- cubic diamond (carbon), (S<sub>C</sub> + H<sub>i</sub>) complex, charge state -1: DFT-r2SCAN (remark: such values missed their lab check; one k-point can split like atoms by about 0.3 eV) mean C 1s BE shift vs. defect-free bulk in the initial-state approximation (2 atoms 2.4 Å from the defect centre, higher-valued of 2 groups at this distance) -0.56 eV, average change in carbon 1s binding energy from its perfect-crystal value for 2 atoms 2.5 Å from the defect center (initial-state approximation) -0.80 eV, average change in carbon 1s binding energy from its perfect-crystal value for 2 atoms 2.8 Å from the defect center (initial-state approximation) -0.93 eV, defect-induced change in the 1s binding energy of one carbon atom 3.1 Å from the center of the defect (initial-state model, relative to the perfect crystal) -0.66 eV, defect-induced change in the 1s binding energy of one carbon atom 3.8 Å from the center of the defect (initial-state model, relative to the perfect crystal) -0.83 eV
- 4H-SiC (P63mc), F on C's site next to Ge on Si's site, 4H polytype, charge -1, on the C site with 4 Si at 1.88 to 1.90 Å and the Si site with 4 C at 1.88 to 1.89 Å: DFT-r2SCAN (remark: such values missed their lab check) defect-induced change in the 1s binding energy of one carbon atom 2.5 Å from the center of the defect (initial-state model, relative to the perfect crystal) 0.05 eV, defect-induced change in the 1s binding energy of one carbon atom 2.7 Å from the center of the defect (initial-state model, relative to the perfect crystal) -0.29 eV, defect-induced change in the 1s binding energy of one carbon atom 2.9 Å from the center of the defect (initial-state model, relative to the perfect crystal) -0.37 eV, initial-state C 1s BE shift vs. pristine bulk (one atom at 3.0 Å from the defect center, lower-valued of 2 distinct environments there) -0.19 eV, initial-state ΔE<sub>B</sub>(C 1s) w.r.t. perfect crystal (one atom at r = 3.0 Å from defect center, higher-valued of 2 site types at this r) 0.12 eV, initial-state C 1s BE shift vs. pristine bulk (one atom at 3.5 Å from the defect center, lower-valued of 2 distinct environments there) -0.46 eV